DFT results

* amorphous phase of InGaZnO4 (3 K/ps quench), O atom (bonded to 1 Ga and 2 Zn; 3.83 Å from the defect) at an O vacancy holding two H (charge +2; as one H on metal and a hydroxyl; the missing O was bonded to 3 Ga; nearest metals Ga at 1.6 Å, Ga at 2.1 Å, Ga at 2.7 Å, Ga at 2.9 Å and In at 3.4 Å): r2SCAN meta-GGA (remark: not checked against measurements; a learned potential made the glass; includes a lasting rearrangement of the glass; without the cell's charged background, about 0.2 eV higher per unit of positive charge; with the core hole its sign may differ) initial-state O 1s core-level binding energy shift relative to the O average in the defect-free film -0.38 eV, O 1s binding energy shift in the initial-state approximation, relative to the same atom without the defect -0.09 eV